At the PET-OMat-S (machine-learned potential) level, monoclinic Mn$_{16}$SnGe [C2/m, monoclinic] (ε = +3.6% along [010], all other strain components zero) shows a strain energy per atom of 9.046 meV atom⁻¹ and a σ$_{uniaxial}$ (tensile > 0) of 5.676 GPa.
According to EAM (force field), orthorhombic CoNiAl$_{2}$ [Pmma, orthorhombic] (-1% biaxial strain parallel to (010)) has a strain energy per atom of 1.801 meV atom⁻¹ and an average in-plane stress (tensile positive) of -2.477 GPa.